formula; system; functional; remark; result
OH-terminated amorphous InGaZnO₄ (restructured, HCl uptake of 0.9 molecules nm⁻²); reaction HCl(g) → HCl(surface, split or whole), lateral cell area of 1.16 nm²; rev-vdW-DF2//r2SCAN+rVV10; "not checked against measurements; a rebuilt layer, which a real surface needn't reach; one patch of a glass that a learned potential made"; mean energy of reaction for building up this coverage from zero -1.92 eV
initially unpassivated aluminum (111) surface with nitrogen adsorbed to an areal density of 10.9 atoms/nm²; reaction 1/2 N2(g) → N(surface), lateral cell area of 0.83 nm²; rev-vdW-DF2//r2SCAN+rVV10; "r2SCAN+rVV10 missed its lab check; a rebuilt layer, which a real surface needn't reach"; "mean energy of reaction for building up this coverage from zero -1.88 eV; mean energy of reaction for raising the coverage from 7.3 per nm² to this value -2.35 eV"
Si(100) 2×1 with both atoms of every dimer bearing one Cl, and F in place of 3.4 Cl per nm²; reaction Cl(surface) + HF(g) → F(surface) + HCl(g), lateral cell area of 1.18 nm²; rev-vdW-DF2//r2SCAN+rVV10; r2SCAN+rVV10 missed its lab check on metals; "mean energy of reaction for building up this coverage from zero -0.13 eV; mean energy of reaction for raising the coverage from 1.7 per nm² to this value -0.13 eV"
rearranged configuration of F-bearing a-SiO₂ after F-for-O substitution (2.8 O nm⁻², 2 F per O); reaction O(surface) + 2 HF(g) → 2 F(surface) + H2O(g), lateral cell area of 1.45 nm²; HSE06//r2SCAN+rVV10; "not checked against measurements; one patch of a glass that a learned potential made"; "mean energy of reaction for building up this coverage from zero -0.94 eV; mean energy of reaction for raising the coverage from 2.1 per nm² to this value -0.66 eV"
RuAl(110) slab, initially bare, with I surface coverage of 4.0 atoms per square nanometre; reaction 1/2 I2(g) → I(surface), lateral cell area of 1.00 nm²; rev-vdW-DF2//r2SCAN+rVV10; "r2SCAN+rVV10 missed its lab check; r2SCAN+rVV10's magnetism here may be an artefact"; "mean energy of reaction for building up this coverage from zero -2.16 eV; mean energy of reaction for raising the coverage from 1.0 per nm² to this value -2.16 eV"
initially bare bixbyite In2O3(111), after replacing 5.1 O per nm² by S; reaction O(surface) + 1/2 S2(g) → S(surface) + 1/2 O2(g), lateral cell area of 1.78 nm²; rev-vdW-DF2//r2SCAN+rVV10; not checked against measurements; mean energy of reaction for building up this coverage from zero 0.68 eV
a-HfO₂ (initially 6.7 OH/nm²) with 5.0 OH/nm² replaced by Br; reaction OH(surface) + 1/2 Br2(g) → Br(surface) + 1/2 O2(g) + 1/2 H2(g), lateral cell area of 1.20 nm²; HSE06//r2SCAN+rVV10; "not checked against measurements; a rebuilt layer, which a real surface needn't reach; one patch of a glass that a learned potential made"; mean energy of reaction for building up this coverage from zero 1.82 eV
initially bare InP(110), after adsorbing 16.3 Cl per nm²; reaction HCl(g) → Cl(surface) + 1/2 H2(g), 1.47 nm² cell; r2SCAN+rVV10; "this method missed its lab check on metals; a rebuilt layer, which a real surface needn't reach"; mean energy of reaction for building up this coverage from zero -0.65 eV